Calculations on an Al atom (bonded to 3 C, and to N of the surface) of intact adsorbed AlMe3 on AlN(101̄0) with one NH₂ adsorbed at each top-layer Al site and one H at each top-layer N site (adsorbed at a surface density of 1.08 × 10¹⁴ per cm²) with HSE06 ΔSCF on r2SCAN+rVV10 geometries (remark: its lab check passed, but had no case like this) yield an Al 2p3/2 binding energy shift relative to the substrate peak of -1.20 eV.

Calculations on a silver substitutional on titanium (Ag_Ti) in antiferrodistortive strontium titanate (charge -1, spin 1, about C1 symmetry, nucleus: O with 1 Ti at 1.84 Å, 1 Ag at 2.09 Å and 3 Sr at 2.57 to 2.77 Å, 2.09 Å from the atom with the most spin, mean of 3 alike) with PBEsol on HSE06 geometries (remark: some of the distortion may be the host's own) yield an isotropic hyperfine interaction with the oxygen-17 nucleus of -33.0 MHz, an anisotropic ¹⁷O hyperfine coupling constant b (A∥ = a + 2b) of -12.0 MHz, a quadrupolar coupling constant χ of oxygen-17 of -3.55 MHz and an atomic spin population (Voronoi partitioning) of 0.149 electrons.

With ωB97M-V/C-PCM//B3LYP-D4, we obtain for the aqueous-phase HF attack that cleaves the Ge–O bond of the Ge-silicate model cluster GeF₃-OSi(OH)₃ (3 additional explicit water molecules, 1 M etchant, associative mechanism) (remark: this method missed its lab check; in ωB97M-V/SMD it lies below a neighboring minimum, so is no barrier from that side) a G(TS3, H transfer) − G(isolated reactants) at 25 °C of -44.8 kJ mol⁻¹.

Calculations on an O atom (bonded to 1 In, 1 Ga and 1 Zn; 3.85 Å from the defect) at an O vacancy (charge +2; the missing O was bonded to 1 In, 1 Ga and 1 Zn; nearest metals Ga at 1.9 Å, Zn at 2.0 Å, In at 2.6 Å, Ga at 3.3 Å and Ga at 3.3 Å) in a-In–Ga–Zn–O with cation ratio In:Ga:Zn = 2:1:2 with DFT (r2SCAN) (remark: not checked against measurements; a learned potential made the glass; includes a lasting rearrangement of the glass; without the cell's charged background, about 0.2 eV higher per unit of positive charge; with the core hole its sign may differ) yield an O 1s binding energy shift without final-state effects, relative to the O average in the defect-free film of 0.08 eV and an O 1s BE shift (initial state only, same atom, defective minus pristine) of 0.34 eV.

With LAK on r2SCAN geometries, we obtain for an O atom (bonded to 4 In; 3.50 Å from the defect) at interstitial H (charge +1; as a hydroxyl; nearest metals In at 2.4 Å, In at 2.7 Å, In at 2.7 Å, In at 2.8 Å and In at 2.8 Å) in amorphous In2O3 (remark: such values missed their lab check; a learned potential made the glass) a ¹⁷O quadrupole coupling constant (C_Q) of 0.81 MHz.

With r2SCAN molecular dynamics, we obtain for a knocked-on nitrogen atom in hexagonal gallium nitride (GaN) in No. 186 (hexagonal wurtzite lattice, struck atom bound to 4 gallium atoms, cell of 192 atoms at 0 K, a single 32.6 eV recoil in the [0.11 0.08 -0.19 -1] direction, 10° from heading straight for a bonded atom, initial line of flight missing the gallium atom 1.9 Å ahead by 0.3 Å) a recoil atom displacement after 293.44 fs of 3.52 Å, a recoil atom displacement after 437.3 fs of 4.09 Å and a recoil atom displacement after 658.34 fs of 4.32 Å.

Calculations on a C atom (in CO; bonded to O, and to 4 W of the surface) of the adsorbed product of the step W(CO)5* → W(CO)4* + CO* (earlier: W(CO)6 dissociates at its bond to CO) on bare W(110) (coverage 0.88 per nm²) with RPBE ΔSCF on r2SCAN+rVV10 geometries (remark: its lab check passed, but had no case like this; the product may have lower forms) yield a C 1s core-level binding energy (CLBE, Fermi-level reference, aligned to one measured peak) of 284.69 eV.

With DFT (r2SCAN), we obtain for an O atom (bonded to 1 In, 1 Ga and 2 Zn; 2.82 Å from the defect) at interstitial H (charge +1; as a hydroxyl; nearest metals Zn at 2.4 Å, Ga at 2.5 Å, Zn at 2.5 Å, In at 2.9 Å and In at 3.1 Å) in a-In–Ga–Zn–O with cation ratio In:Ga:Zn = 3:2:1 (remark: such values missed their lab check; a learned potential made the glass) a ¹⁷O quadrupole coupling constant (C_Q) of -3.05 MHz and a η_Q of 0.81.

With DFT (PBEsol), we obtain for Ag solute at the Σ13(431)[1̄11] symmetric tilt grain boundary of fcc Cu (boundary loaded with 1.02 solute atoms per nm²) (remark: the same calculation in r2SCAN missed its lab check) a segregation energy at the most stable site, relative to the most stable site in bulk Cu (negative = bound) of -0.61 eV.

With hybrid DFT (HSE06), we obtain for a tantalum–strontium defect pair (Ta_Hf–Sr_Hf) in ordered Hf₀.₅Zr₀.₅O₂ in No. 7 (polar orthorhombic phase, Hf and Zr in alternate (001) planes, charge 0, spin 1/2, about C1 symmetry, nucleus: Zr with 7 O at 2.01 to 2.33 Å, 2.1 Å from the atom with the most spin) (remark: this charge is never the stable one; the isotropic part lacks core polarization) an axial hyperfine parameter b of ⁹¹Zr (defined by A∥ = a + 2b) of 0.87 MHz.

With r2SCAN+rVV10, we obtain for a Si atom (in H8NSi3; bonded to 3 H and N) of reacted trisilylamine (split into H8NSi3 (on Cu and O) and H (on Cu)) on clean (111)-oriented Cu₂O surface (adsorbed at a surface density of 0.81 × 10¹⁴ per cm²) (remark: another termination may be more stable; the surface is metastable, as it has a lower form; other products may be lower) a d_min(Si–H) of 1.47 Å, a maximum Si–H bond length of 1.54 Å, a d_Si-N of 1.74 Å and a height above the topmost non-hydrogen atom of the adsorbate-free surface of 1.7 Å.

With PBE0-D3(BJ)/SMD//B3LYP-D4, we obtain for the reaction in which two HF molecules split the Si–C bond of Si(OSiH₃)(OH)₂–CH₃ (a cluster model of a low-dielectric-constant organosilicate) in water (3 more waters included explicitly, 1 mol dm⁻³ etchant with its components already associated, proceeds associatively) (remark: this method missed its lab check) a ΔG‡(25 °C, largest rise from reactants or any earlier minimum) of 169.4 kJ mol⁻¹ and a log10(k_Eyring/s⁻¹) per bond at 25 °C with 1 mol/L pre-associated etchant of -16.9.

Calculations on Sn_Si near the Si₄O₅N₂/Si(001) interface (site with 1 N and 3 O neighbors in amorphous Si₄O₅N₂, 1.2 Å away from interface 2) with hybrid DFT (HSE06) (remark: one site in one model) yield a total spin magnetic moment (q = -1) of 1 μB, a Sn–O bond length, the shortest bond of the Sn atom, in charge state -1 of 1.992 Å, an IAO charge of the Sn atom, charge state -1 of 1.30 e and a Hirshfeld spin population of the most spin-polarized atom, Sn, charge state -1 of 0.51 μB.

Calculations on Se-doped 2H-MoS₂ (P63/mmc) with 2.08% of S sites substituted (7.7×10²⁰ cm⁻³) (ordered uncharged dopants in a bulk layered crystal, r2SCAN+rVV10-optimized lattice of the undoped material, spin-orbit effects ignored) with HSE06 on r2SCAN+rVV10 geometries (remark: this method missed its lab check) yield a calculated Δ(E_C − E_V) on doping for the host-like band edges of -0.012 eV.

With harmonic transition-state theory on r2SCAN+rVV10//rev-vdW-DF2, we obtain for the reaction MoH2Cp2* → MoHCp2* + H* on Si-terminated tetragonal MoSi2(112) precovered with 6.1 Cl per nm² (slab cell with a surface area of 1.65 nm²) (remark: the same calculation in rev-vdW-DF2 missed its lab check on clean surfaces' barriers; the surface itself rearranges; includes a transfer of charge that depends on the cell, and is probably overstated; the layer rearranges into a higher form than its reference, and a lower one may exist; the search may have missed a lower arrangement of the layer; may include a further rebuilding of the surface; getting through the layer probably has a higher barrier; may be too fast, as any rise to the separated fragments isn't counted) a log10 k_fwd (s⁻¹) at 200 °C of 8.1, a log10 k_fwd (s⁻¹) at 300 °C of 8.8 and a log10 k_fwd (s⁻¹) at 400 °C of 9.2.

Calculations on interstitial Co in α-Al2O3 in R-3c (charge +2, spin 3/2, about Ci symmetry, nucleus: Co with 6 O at 1.98 to 1.99 Å and 2 Al at 2.25 Å, part of the defect and with the most spin) with hybrid DFT (HSE06) (remark: transition-metal guests' couplings missed their lab check; the orbital term is left out, and may be large) yield an isotropic hyperfine coupling constant of ⁵⁹Co of -166 MHz and an anisotropic ⁵⁹Co hyperfine parameter b (A∥ = a + 2b) of -44.0 MHz.

Calculations on the aqueous cleavage of the Si-Ge bond of SiH(OH)2-GeH3 (a cluster model of SiGe) by HF with H3O⁺ (3 further explicit waters, etchant at 1 mol/L, its parts already together, associative path) with ωB97M-V/C-PCM//B3LYP-D4 (remark: this method missed its lab check; ωB97M-V's barriers for Ge and SiGe are far above those from measured etch rates) yield a ΔG‡(25 °C, largest rise from reactants or any earlier minimum) of 90.3 kJ mol⁻¹ and a log10(k_Eyring/s⁻¹) per bond at 25 °C with 1 mol/L pre-associated etchant of -3.0.

With DFT (r2SCAN), we obtain for a Zn atom (bonded to 5 O; to 4 O without the defect; 2.44 Å from the defect) at interstitial H (charge +1; as a hydroxyl; nearest metals Ga at 2.4 Å, Zn at 2.4 Å, Ga at 3.0 Å, Zn at 3.1 Å and Zn at 3.5 Å) in amorphous Ga-Zn-O with Ga:Zn = 1:1 (remark: not checked against measurements; a learned potential made the glass; without the cell's charged background, about 0.2 eV higher per unit of positive charge; with the core hole its sign may differ) a Zn 1s binding energy shift without final-state effects, relative to the Zn average in the defect-free film of -0.23 eV and a Zn 1s BE shift (initial state only, same atom, defective minus pristine) of 0.00 eV.

With DFT (LDA), we obtain for Ti:HfO₂ in the non-polar Pbcn phase, 6.25% Ti on cation sites (in-plane lattice fixed to the polar phase's (001) plane at +1% biaxial strain, most stable orientation of this phase, one Hf₃₀Ti₂O₆₄ special quasirandom structure) (remark: not checked against measurements) an energy above the polar Pca2_1 film of 138.0 meV per formula unit.

Calculations on Si–O bond cleavage in the silicon oxynitride cluster model Si(NH₂)₂(OH)-OSiH₃ by H₂F₃⁻ in aqueous solution (3 additional explicit water molecules, 1 M etchant, associative mechanism) with LC-ωPBE-D3(BJ)/SMD//B3LYP-D4 (remark: this method missed its lab check) yield a relative Gibbs energy of intermediate 3 (adduct, 25 °C, separated reactants = 0) of -88.2 kJ mol⁻¹, a ΔG(isolated reactants → Si–O cleavage TS4) at 25 °C of 7.7 kJ mol⁻¹ and a free energy of the product complex with respect to the isolated reactants at 25 °C of -68.3 kJ mol⁻¹.

With harmonic transition-state theory on optB88-vdW//rev-vdW-DF2, we obtain for the reaction Ni(PF3)4* → Ni(PF3)3* + PF3* on Ni/Si-terminated NiSi(111) precovered with 3.9 I per nm² (1.54 nm² cell) (remark: the same calculation in rev-vdW-DF2 missed its lab check on clean surfaces' barriers; may be too fast, as any rise to the separated fragments isn't counted) a log10 k_fwd (s⁻¹) at 200 °C of 3.5, a log10 k_fwd (s⁻¹) at 300 °C of 5.4, a log10 k_fwd (s⁻¹) at 400 °C of 6.7 and a log10 of the reactive sticking coefficient at 300 °C, neglecting site blocking by the layer of -5.1.

With harmonic transition-state theory on rev-vdW-DF2, we obtain for the reaction Mo(PhMe)2* + O* → Mo(cyclo[C(CH2)CHCHCHCHCH])(PhMe)* + OH* on Mo(110) (remark: this method missed its lab check on barriers; an adsorbate's ring lies on the surface, and has nearly left its metal) a base-10 logarithm of the per-site reverse rate constant in s⁻¹ at 300 °C and unit coverages of -18.2.

Calculations on the recoil ejection of Cl from the surface of initially bare cubic TaN(100), then modified (added Cl: 10.4 per nm²) (0.77 nm² slab at 0 K, outermost Cl launched along the outward normal, 1 bond to substrate Ta) with DFT (r2SCAN) (remark: not checked against measurements; r2SCAN probably overstates the slab's magnetism) yield a vertical dissociation energy for removing a neutral chlorine atom at fixed geometry of 4.75 eV.

With r2SCAN on HSE06 geometries, we obtain for a vacancy–hafnium defect pair (Va_La–Hf_La) in hexagonal lanthanum oxide (charge state -3, total spin 1/2, approximate point group C1) (remark: not fully relaxed; probably depends on the cell's size) a sum of Hf atomic spin populations of 0.01 electrons, a sum of La atomic spin populations of 0.53 electrons and a sum of O atomic spin populations of 0.45 electrons.

Calculations on EtSH adsorbed on bare ZrN(100) (coverage 0.73 per nm², intact) with r2SCAN+rVV10 (remark: this method missed its lab check) yield an adsorption energy E_ads (negative = exothermic) of -0.96 eV.

Calculations on the reaction Si-CH3 + CH3OH → Si-OCH3 + CH4 of one molecule with one Si-CH3 bond in hydrogenated amorphous silicon carbide (SiC:H) with 42% H (modelled as Si40C44H60) (at one 1.89 Å bond picked for a low product, with the attacked Si bonded to 4 C, and the leaving C to 3 H and 1 Si at angles of 104°, 109° and 122° to the bond) with PBE0-D3(BJ) on r2SCAN+rVV10 geometries (remark: the glass is a bond-switching model) yield a calculated zone-centre energy gap of the cell prior to the molecule's arrival of 4.32 eV, a calculated Γ-point electronic gap of the cell in the initial state (molecule in place, not yet reacted) of 4.33 eV, a calculated Γ-point band gap of the cell at the transition state of 4.29 eV and a calculated E_g (supercell, Γ, product state) of 4.33 eV.

Calculations on the product complex of the gas-phase ligand exchange Ti(N(CH3)2)2Cl2 + SiH2Cl2 → Ti(N(CH3)2)Cl3 + SiH2ClN(CH3)2 (calculated as a singlet) with ωB97M-V//ωB97X-D3(BJ) (remark: not checked against measurements) yield a relative enthalpy at 298 K (vs. separated reactants) of -60.1 kJ mol⁻¹.

With r2SCAN+rVV10, we obtain for the etch step (*N)2SiF2 + HF(g) + H2O(g) → (*N)SiF3 + *NH + H2O(g) (HF breaking the Si-N back bond, with H2O as the proton's relay; once the site has reacted with 1 HF) on amorphous Si₃N₄ slab bearing 4.3 NH₂ and 4.3 NH per square nanometer of surface (site: Si, initial bonds: F 1.59 Å, F 1.60 Å, N 1.71 Å, N 1.73 Å, bond broken: 1.71 Å, cell area: 1.16 nm²) (remark: not checked against measurements; one patch of a glass that a learned potential made; one site of one small amorphous model; the surface is metastable, as it has a lower form) a reaction energy from separated reactants to separated products at the most favorable site found of -1.50 eV.

With HSE06 ΔSCF on r2SCAN geometries, we obtain for a metal with a share of the trapped electrons at an O vacancy holding one H (charge -1; with two electrons trapped on metals) in am-InGaZnO₄ (remark: not checked against measurements; a learned potential made the glass; without the cell's charged background, about 0.2 eV higher per unit of positive charge; most sites may ionize in a larger cell; some sites aren't minima in HSE06; some sites include a lasting rearrangement of the glass; most sites are probably less stable than at charge +1) an avg. ΔBE(In 3d) (50 In sites, vs. mean In BE of the defect-free film) of -0.53 eV, a minimum In 3d core-level binding-energy shift over 50 In sites (relative to the In mean in the defect-free film) of -1.30 eV, an In 3d core-level shift (CLS) from the mean In 3d BE of the defect-free film, maximum across the 50 sites that are In of 0.42 eV, an In 3d core-level shift (CLS) averaged over the 14 sites with 3 O as bonded neighbours and referenced to the mean In binding energy in the defect-free film of -0.41 eV, an In 3d core-level shift (CLS) averaged over the 22 sites with 4 O as bonded neighbours and referenced to the mean In binding energy in the defect-free film of -0.62 eV and a mean In 3d binding-energy shift of the 4 sites coordinated by 4 O and 1 H, referenced to the mean for In in the defect-free film of -0.60 eV.

With hybrid DFT (HSE06), we obtain for the tantalum interstitial (Taᵢ) in tetragonal ordered AlSb₀.₅As₀.₅ in No. 115 (alloy with ordered site occupancies) (remark: a lower state may be missing; this method missed its lab check) a most positive stable charge of 2 e and a lowest value of q among the stable charge states of 0.00 e.

Calculations on a gold substitutional on yttrium (Au_Y) in rhombohedral yttrium oxyfluoride in No. 166 with hybrid DFT (HSE06) (remark: this charge state isn't settled) yield a nearest-neighbor Au-O distance (charge state +1) of 1.93 Å, a displacement of Au from the lattice site in charge state +1 of 1.02 Å, a nearest-neighbor Au-O distance (charge state 0) of 1.93 Å, a displacement of Au from the lattice site in charge state 0 of 1.01 Å, a nearest-neighbor Au-O distance (charge state -1) of 2.04 Å and a displacement of Au from the lattice site in charge state -1 of 0.86 Å.

With r2SCAN+rVV10, we obtain for Hf(NEtMe)4 adsorbed on Ge(100)-(2×1), with one Cl on each dimer atom (non-dissociative adsorption, θ = 0.39 nm⁻²) (remark: the gap nearly closes, so it's sensitive to the cell and method; at best metastable, as a reacted form is lower in r2SCAN+rVV10) a net Bader charge of the adsorbate of 0.16 e and an adsorption-induced vacuum level shift of -0.30 eV.